Calculated properties

compound; symmetry; system; theory; remark; result
KNi2Se2; I4/mmm; (100) surface, 3.9 Å film; GGA-PBEsol; -; density of states within about 0.2 eV of the Fermi energy 0.784 states/eV per atom
ordered AlP0.4As0.6; No. 8; (010) face, 4.0 Å thick film; revPBE+D3(BJ); -; EA 3.64 eV
zirconium nitride; -; (10-10)-oriented film, ~8 Å thick, outermost N replaced by As; r²SCAN; -; calculated band-gap energy 0.00 eV
orthorhombic iron ditelluride; -; (001) face, 7.8 Å thick film; GGA-PBE; doubtful; E_vac − EF 4.74 eV